First-principles data

We ran MACE-MPA-0+D3(BJ) (machine-learned potential) on Y₃GaO₆ (space group Cmc2₁) (uniaxial strain ε = +0.5% along [001]) and found that its atomic volume is 13.5 Å3/atom.

When VFeP₂S₆ (space group C2) (4 GPa) is calculated with PBE, the magnetization M is 0.10 μB per atom.

When Ag2Cu2TeO6 (space group C2/m) is calculated with PBE0, the maximum site-projected spin moment is 0.750 μB.

We ran PBE on wurtzite zinc sulfide (space group P6₃mc) and found that its E_f is -0.80 eV atom⁻¹. When ZnS (phase not stated) is measured, the formation enthalpy is -205 kJ/mol (298 K).

When 1T-titanium diselenide (+1% biaxial strain parallel to (0001)) is calculated with r²SCAN, the electronic DOS in a window of about ±0.2 eV centered on the Fermi energy is 0.226 states/eV per atom and the Fermi-surface average of v_F is 3.698 10⁵ m/s.

We ran PBEsol on Sn₂Si₃Ge₅ (space group Imm2) and found that its atomic volume is 23.9 Å3/atom.

We ran PBE+D3(BJ) on ZrSeTe (space group P3m1) and found that its atomic volume is 26.5 Å3/atom.

We ran PBE on InGa₂Bi₃ (space group P3m1) (+2.25% biaxial strain parallel to (101̄0)) and found that its atomic volume is 36.6 Å3/atom.

When 4H-silicon carbide (+3% uniaxial deformation along [0001], cell otherwise fixed) is calculated with PBE, the static dielectric constant κ is 10.8. In experiments on unstrained SiC (4H, P63mc), the static permittivity is 9.66 (300 K).

We ran PBEsol on CdZnTe2 (space group P3m1) and found that its bulk modulus B_0 is 45 GPa.

When Hf₃Zr₃N₄ (space group C2/m) (uniaxial strain ε = -3% along [001]) is calculated with PBE, the electronic DOS in a window of about ±0.2 eV centered on the Fermi energy is 0.399 states/eV per atom, the energy relative to the unstrained structure is 12.72 meV/atom and the uniaxial tensile stress (negative in compression) is -9.447 GPa.

We ran PET-OMat-S+D3(BJ) (machine-learned potential) on BaSrZr2O6 (space group Amm2) and found that its atomic volume is 14.6 Å3/atom.

We ran PBEsol on Cs₂Ge₂Cl₃Br₃ (space group P4̄m2) (remark: doubtful: it includes the strain energy of another functional's geometry) and found that its E_f is -1.30 eV atom⁻¹.

We ran rev-vdW-DF2 on Re₄STe₇ (space group P3m1) and found that its electronic DOS in a window of about ±0.4 eV centered on the Fermi energy is 0.794 states/eV per atom, its spin polarisation of the electronic states near the Fermi level is 13.92 % and its maximum site-projected spin moment is 0.603 μB.

When Ge₃Si₃N₈ (space group P6̄) (+2% uniaxial deformation along [0001], cell otherwise fixed) is calculated with PBE, the energy relative to the unstrained structure is 5.864 meV/atom and the uniaxial tensile stress (negative in compression) is 8.514 GPa.

We ran r²SCAN on In2GaSb3 (space group Imm2) (remark: doubtful: it includes the strain energy of another functional's geometry) and found that its E_f is -0.23 eV atom⁻¹.